Within r2SCAN+rVV10 and HSE06, C5H11CoNO7S (space group #4) is found to have a highest LO frequency of the IR-active modes of 3646 1/cm. Sr<sub>4</sub>PtZr<sub>3</sub>O<sub>12</sub> (space group P-1, triclinic) was studied in r²SCAN, where its highest LO frequency of the IR-active modes equals 729 1/cm. SnF<sub>4</sub> (space group I4/mmm, tetragonal) was studied in r2SCAN and r2SCAN+rVV10, where its highest LO frequency of the IR-active modes equals 726 1/cm. Rb<sub>2</sub>TeSe<sub>4</sub> (space group C2/m, monoclinic) was studied in r2SCAN and r2SCAN+rVV10, where its highest LO frequency of the IR-active modes equals 256 1/cm. Within r2SCAN and r2SCAN+rVV10, PdGeS<sub>3</sub> (space group C2/m, monoclinic) is found to have a highest LO frequency of the IR-active modes of 428 1/cm. Within r2SCAN and r2SCAN+rVV10, BiCuSe<sub>2</sub> (space group Pnma, orthorhombic) is found to have a highest LO frequency of the IR-active modes of 210 1/cm. Within r2SCAN and r2SCAN+rVV10, CuGaTeSe (space group Cc, monoclinic) is found to have a highest LO frequency of the IR-active modes of 251 1/cm. gamma-LiIO<sub>3</sub> was studied in r²SCAN, where its highest LO frequency of the IR-active modes equals 860 1/cm. maricite NaMnPO<sub>4</sub> (space group Pnma, orthorhombic) was studied in r2SCAN+U and HSE06, where its highest LO frequency of the IR-active modes equals 1143 1/cm. Nd4MnOSe6 (space group P63mc) was studied in r2SCAN and PBEsol+U, where its highest LO frequency of the IR-active modes equals 406 1/cm. Within r2SCAN and HSE06, KO<sub>3</sub> (space group I4/mcm, tetragonal) is found to have a highest LO frequency of the IR-active modes of 1079 1/cm. Within r²SCAN, ordered Mg<sub>0.5</sub>Cd<sub>0.25</sub>Zn<sub>0.25</sub>S (space group I-42m, tetragonal) is found to have a highest LO frequency of the IR-active modes of 404 1/cm. Within r2SCAN and HSE06, MnGa<sub>2</sub>S<sub>4</sub> (space group I-4, tetragonal) is found to have a highest LO frequency of the IR-active modes of 388 1/cm. Within r2SCAN+U and HSE06, Sr(VO)<sub>2</sub>(PO<sub>4</sub>)<sub>2</sub> (space group Fdd2, orthorhombic) is found to have a highest LO frequency of the IR-active modes of 1145 1/cm. NaNd2IrO6 (space group P21/c) was studied in r2SCAN and HSE06, where its highest LO frequency of the IR-active modes equals 704 1/cm. Within r²SCAN, Hf2Pt2AlBi (space group I-42d) is found to have a highest LO frequency of the IR-active modes of 285 1/cm. La<sub>2</sub>Ti<sub>2</sub>O<sub>7</sub> (space group C2/m, monoclinic) was studied in r²SCAN, where its highest LO frequency of the IR-active modes equals 901 1/cm. Zn<sub>4</sub>V<sub>2</sub>O<sub>9</sub> (space group P2<sub>1</sub>, monoclinic) was studied in r²SCAN, where its highest LO frequency of the IR-active modes equals 987 1/cm. MnSbS<sub>2</sub>Br (space group C2/m, monoclinic) was studied in r2SCAN+rVV10 and PBEsol+U, where its highest LO frequency of the IR-active modes equals 335 1/cm. Within r2SCAN+U and HSE06, MgMnB<sub>2</sub>O<sub>5</sub> (space group P-1, triclinic) is found to have a highest LO frequency of the IR-active modes of 1547 1/cm. MnIn<sub>2</sub>GaO<sub>6</sub> (space group P1, triclinic) was studied in r2SCAN+U and HSE06, where its highest LO frequency of the IR-active modes equals 686 1/cm. Within r²SCAN, Ba<sub>3</sub>P<sub>14</sub> (space group P2<sub>1</sub>/c, monoclinic) is found to have a highest LO frequency of the IR-active modes of 465 1/cm. Within r²SCAN, BaY<sub>2</sub>O<sub>4</sub> (space group Pnma, orthorhombic) is found to have a highest LO frequency of the IR-active modes of 583 1/cm. Sc<sub>3</sub>GaO<sub>6</sub> (space group Cmc2<sub>1</sub>, orthorhombic) was studied in r²SCAN, where its highest LO frequency of the IR-active modes equals 753 1/cm. Within r²SCAN, K3Na(SO4)2 (space group P-3m1) is found to have a highest LO frequency of the IR-active modes of 1245 1/cm. Ba<sub>3</sub>AlO<sub>4</sub>F (space group Pnma, orthorhombic) was studied in r²SCAN, where its highest LO frequency of the IR-active modes equals 807 1/cm. Within r2SCAN and r2SCAN+rVV10, CsTmZnTe<sub>3</sub> (space group Cmcm, orthorhombic) is found to have a highest LO frequency of the IR-active modes of 200 1/cm. Within r2SCAN and r2SCAN+rVV10, CuH<sub>10</sub>C<sub>10</sub>P<sub>2</sub>O<sub>2</sub>I (space group C2, monoclinic) is found to have a highest LO frequency of the IR-active modes of 3554 1/cm. Within r2SCAN and r2SCAN+rVV10, Y<sub>2</sub>Te<sub>3</sub> (space group Fddd, orthorhombic) is found to have a highest LO frequency of the IR-active modes of 202 1/cm. Sr<sub>3</sub>Ge<sub>2</sub>O<sub>7</sub> (space group I4/mmm, tetragonal) was studied in r²SCAN, where its highest LO frequency of the IR-active modes equals 715 1/cm. Within PBEsol+U, MnFeTi2O6 (space group P1) is found to have a highest LO frequency of the IR-active modes of 739 1/cm. Within r²SCAN, CuCo<sub>4</sub>GaS<sub>8</sub> (space group F-43m, cubic) is found to have a highest LO frequency of the IR-active modes of 400 1/cm.